Within LAK on r2SCAN geometries, an O atom (bonded to 2 In and 1 Ga; to 2 In, 1 Ga and 1 Zn without the defect; 3.21 Å from the defect) at an O vacancy holding one H (charge -1; as H on metal; the missing O was bonded to 1 In and 3 Zn; nearest metals Zn at 1.7 Å, In at 2.0 Å, Zn at 2.3 Å, Zn at 3.1 Å and Zn at 3.2 Å) in low-density non-crystalline InGaZnO4 (mass density 4.75 g/cm³) (remark: such values missed their lab check; a learned potential made the glass; it may ionize in a larger cell; metals trap two of the electrons, and in HSE06 such forms are almost never as stable as charge +1) is found to have a quadrupole coupling C_Q of ¹⁷O of 4.38 MHz.